Computed values

Task: estimate the HSE06 hybrid DFT result for tetragonal ordered Sr0.5Ca0.5Cu2O2 (space group I-4m2, no. 119) (+6.75% shear strain between [100] and [001]) (remark: doubtful: the cells may differ in a second way, such as a distortion that only some of them made, so their differences needn't come from the stated change).
Answer: shortest Ca–neighbor distance in the first coordination shell 2.287 angstrom and maximum first-shell Ca–neighbour separation r_max 2.308 angstrom